Computed values

| formula | space group | case | functional | result |
|---|---|---|---|---|
| monoclinic SrSnO3 | C2/m, monoclinic | - | PBEsol | lowest q = 0 optical phonon frequency ν_opt (minus sign if imaginary) 59.17 cm-1; average ε∞ 3.932; isotropically averaged refractive index n(λ → ∞) 1.983 |
| tetragonal K2SeI4 | I4/mmm, tetragonal | [001]–[110] shear strain: +1.12% | r²SCAN | lowest q = 0 optical phonon frequency ν_opt (minus sign if imaginary) 31.78 cm-1; average ε∞ 4.077; isotropically averaged refractive index n(λ → ∞) 2.019 |
| trigonal CdZnSeTe | P3m1, trigonal | -4.5% equibiaxial strain in (0001) | Stillinger-Weber (force field) | lowest q = 0 optical phonon frequency ν_opt (minus sign if imaginary) 40.41 cm-1 |
| tetragonal ordered In0.75Al0.25P | I-42m, tetragonal | -2.4% equibiaxial strain in (100) | PBEsol | lowest q = 0 optical phonon frequency ν_opt (minus sign if imaginary) 68.48 cm-1 |